r2SCAN+rVV10 run on BeP₂O₆ (space group C222₁) (remark: without LO-TO splitting) finished: highest-frequency Γ mode without LO–TO splitting = 1358 cm^-1
r2SCAN+D4 run on Cd₃Se₂Br₂ (space group Pmc2₁) finished: energy relative to competing phases = 36 meV/atom
GGA-PBEsol run on tetragonal TiH₂ finished: line resistivity at 8 nm linewidth and 300 K (square cross-section) = 37.5 μΩ-cm, density × phonon-limited electrical resistivity at room temperature = 87.6 μΩ cm g/cm³
r2SCAN meta-GGA run on Lu3MgPd4 (space group Im-3m) finished: solar absorptance α_s (flat surface) = 28 %, plasmonic quality factor −ε_1/ε_2 at 633 nm = 2.14, reflectance R at λ = 633 nm = 78 %, light transmittance τ_v of a layer of thickness 10 nm under daylight illumination = 59 %, reflectance difference between polarizations at 633 nm = 0 points, avg. imaginary dielectric constant from band-to-band transitions (800–2500 nm) = 29.2
r2SCAN meta-GGA run on CsHF₂ (space group Immm) finished: magnetic moment = 0.00 μB per atom
HSE06, on the structure from r2SCAN+rVV10, of the electrons alone, at long wavelengths run on SrSnN₂ (space group R3̄m) finished: optical birefringence from the HSE06 hybrid functional = 0.210, refractive index n (HSE06) = 2.594
HSE06 hybrid DFT run on Ba2Si (space group Fm-3m) (remark: without LO-TO splitting) finished: highest-frequency Γ mode without LO–TO splitting = 161 cm^-1
r2SCAN meta-GGA run on Ga₂GeO₅ (space group C2/c) finished: conduction-band effective mass = 0.27 m_e